Simulation summary

Formula  Space group  System  Method  Remark  Result
TaNb2MoS8  #25  V_Nb^× (site 1 of 2), 24 atoms per supercell  r²SCAN+D3(BJ)  -  density of states within about 0.4 eV of the Fermi level 0.475 states/eV per atom
CaTi2O4  Cmcm  Al substituting for Ti, 1 in 12  r²SCAN+SOC  -  substitution energy 0.21 eV
Rb2TlP  #38  -  MACE-MPA-0+D3(BJ) (machine-learned potential)  -  shear modulus (Hill average) 8.02 GPa; Young's modulus (Hill average) 21.40 GPa; Poisson's ratio (Hill average) 0.334; longitudinal speed of sound in a polycrystal 2.627 km/s; transverse speed of sound in a polycrystal 1.310 km/s; elastic Debye temperature 132.4 K
BaFe2Se4  #87  (100) facet, slab thickness = 3.8 Å  SevenNet-l3i5 (machine-learned potential)  -  surface energy 0.16 J/m2
TaPd12Sn3  P4/mmm  -  GAM  -  density of states within about 0.4 eV of the Fermi level 0.314 states/eV per atom
Ni5Ge  #65  (010) facet, slab thickness = 10.4 Å  MACE-MPA-0 (machine-learned potential)  -  surface energy 2.87 J/m2
Hg4ZnSe4Te  Imm2  -  SCAN+rVV10  doubtful: it includes the strain energy of another functional's geometry  formation energy -0.24 eV/atom
Ag2GeSTe2  Cmc21  (010) surface, 10.9 Å film  PBEsol  -  electron affinity 4.83 eV
SrVNiAs2  I-4m2  neutral H interstitial, 25-atom cell  PBEsol  -  density of states within about 0.4 eV of the Fermi level 0.564 states/eV per atom; spin polarisation near the Fermi level 32.55 %; net spin moment of the cell 5.172 μB; largest spin moment on one atom 1.044 μB
TiSn4Se10  #12  2D slab, 1-layer  HSE06+D3  -  ionization energy 6.31 eV
PbCd3Se4  Cm  -  PBEsol  -  bulk modulus 34 GPa
CaMnRuSi2  #119  -  HISS  -  density of states within about 0.2 eV of the Fermi level 0.260 states/eV per atom; spin polarisation near the Fermi level -10.10 %; largest spin moment on one atom 3.892 μB